[r²SCAN] MnAg4Y3S8 (space group C2/m, No. 12): magnetic moment = 0.25 μB per atom
[r²SCAN] Gd8Pb3O8 (space group C2/m, No. 12): magnetic moment = 0.00 μB per atom
[r²SCAN] AuRuV (space group P4/nmm, No. 129): magnetic moment = 0.00 μB per atom
[r2SCAN+U] MoTiNiO6 (space group P42nm, No. 102): magnetic moment = 0.00 μB per atom